Experiment gives Ti2CeO6 (C2/m) a band gap of 2.7 eV. Ti2CeO6 (C2/c, no. 15) was studied in r2SCAN + SOC, where its r2SCAN gap with the coupling equals 1.72 eV.
SrAs2O6 (C2/c) was studied in r²SCAN, where its mean Bader basin volume (Sr) equals 17.5 Å³, its mean Bader basin volume (As) equals 6.6 Å³ and its mean Bader basin volume (O) equals 14.4 Å³.
AlAu5Mg4 (P4/mmm, no. 123) was studied in r²SCAN, where its reflectance (450 nm) equals 87 %, its reflectance (550 nm) equals 87 %, its reflectance (633 nm) equals 86 % and its reflectance (650 nm) equals 86 %.
Within r²SCAN, PtCo3Sc2 (P6_3/mmc, no. 194) is found to have a volume of 15 Å³ per atom.